- TiNb2Te6 (space group C2/m): r²SCAN+D4 formation energy from the elements -0.6 eV atom⁻¹